Computed values

Ca$_2$NiIr$_3$ in R$\bar{3}$m; DFT-r2SCAN; DOS at E$_F$ with SOC: 0.71 per eV per atom; cohesive energy with SOC: 5.13 eV atom⁻¹
Ti6PtGa in Pm-3; DFT-r2SCAN; DOS at E$_F$ with SOC: 1.07 per eV per atom
Sc6Ga2Sn in Immm; DFT-r2SCAN; DOS at E$_F$ with SOC: 0.84 per eV per atom
Zr$_3$PtC in Imma; DFT-r2SCAN; DOS at E$_F$ with SOC: 0.36 per eV per atom; cohesive energy with SOC: 6.84 eV atom⁻¹
PuPt$_2$GeH in Cmcm; DFT-r2SCAN; DOS at E$_F$ with SOC: 0.37 per eV per atom
Nd$_3$Ni$_2$Sn$_7$ in Cmmm; DFT-r2SCAN; DOS at E$_F$ with SOC: 0.29 per eV per atom
Sr$_2$Pt$_2$Sn$_3$ in C2/m; DFT-r2SCAN; DOS at E$_F$ with SOC: 0.46 per eV per atom
CaLaNi4Sn2 in P-6m2; DFT-r2SCAN; DOS at E$_F$ with SOC: 0.62 per eV per atom
BaAu$_4$Al$_4$ in I4/m; DFT-r2SCAN; DOS at E$_F$ with SOC: 0.19 per eV per atom
La$_3$IrAl$_3$Si$_2$ in P$\bar{6}$2m; DFT-r2SCAN; DOS at E$_F$ with SOC: 0.29 per eV per atom; cohesive energy with SOC: 5.02 eV atom⁻¹
La$_3$Sn$_4$Bi in I4/mcm; DFT-r2SCAN; DOS at E$_F$ with SOC: 0.62 per eV per atom
Ti$_3$NbIr$_2$ in Cmmm; DFT-r2SCAN; DOS at E$_F$ with SOC: 0.46 per eV per atom; cohesive energy with SOC: 6.25 eV atom⁻¹
La$_2$PtZn in P2$_1$/m; DFT-r2SCAN; DOS at E$_F$ with SOC: 0.69 per eV per atom; cohesive energy with SOC: 4.36 eV atom⁻¹
Y$_2$IrZn in Fm$\bar{3}$m; DFT-r2SCAN; DOS at E$_F$ with SOC: 0.52 per eV per atom; cohesive energy with SOC: 4.66 eV atom⁻¹
LaPt in Cmcm; DFT-r2SCAN; DOS at E$_F$ with SOC: 0.71 per eV per atom; cohesive energy with SOC: 5.74 eV atom⁻¹
Hf3ZnAl3 in C2/m; DFT-r2SCAN; DOS at E$_F$ with SOC: 0.46 per eV per atom; cohesive energy with SOC: 4.72 eV atom⁻¹
GaBi$_2$ in P6/mmm; r2SCAN+rVV10; DOS at E$_F$ with SOC: 0.48 per eV per atom
TaV$_{14}$W in Cmmm; DFT-r2SCAN; DOS at E$_F$ with SOC: 1.27 per eV per atom; cohesive energy with SOC: 5.00 eV atom⁻¹
AuZrTe$_2$ in Amm2; r2SCAN+rVV10; DOS at E$_F$ with SOC: 0.32 per eV per atom
Sc$_3$SbPO in P2$_1$/m; DFT-r2SCAN; DOS at E$_F$ with SOC: 0.39 per eV per atom
Ta$_4$Rh$_3$ in P6/mmm; DFT-r2SCAN; DOS at E$_F$ with SOC: 0.64 per eV per atom; cohesive energy with SOC: 6.96 eV atom⁻¹
CaTa4S8 in P63/mmc; DFT-r2SCAN; DOS at E$_F$ with SOC: 0.29 per eV per atom; cohesive energy with SOC: 5.74 eV atom⁻¹
SrPdPtBi$_2$ in P2$_1$/m; r2SCAN+rVV10; DOS at E$_F$ with SOC: 0.44 per eV per atom
Ba3Sr2Au4 in C2/m; DFT-r2SCAN; DOS at E$_F$ with SOC: 0.62 per eV per atom